Bi in P4/nmm (under 2 GPa pressure) was studied in optB88-vdW, where its DOS within ~0.2 eV of EF equals 0.575 states/eV per atom.